Computed values

HSE06+SOC run on SnAlSe2 (I4/mcm, tetragonal) finished: intrinsic carrier concentration at room temperature = 1.4e+21 cm^-3, intrinsic carrier concentration at 600 K = 1.4e+21 cm^-3, intrinsic carrier concentration at 900 K = 1.5e+21 cm^-3